{"formula": "C2HO2Cl3", "sg": "P21/c", "xc": "HSE06", "computed least direct gap [eV]": 6.10, "computed band gap with spin-orbit coupling [eV]": 6.06}
{"formula": "Ca4LaS5", "sg": "I4/mmm", "xc": "r2SCAN", "shear modulus [GPa]": 43.4, "Young's modulus [GPa]": 107, "Poisson ratio": 0.23, "density [g/cm³]": 3.22, "hydrostatic bulk modulus [GPa]": 65.9, "universal anisotropy index": 0.49}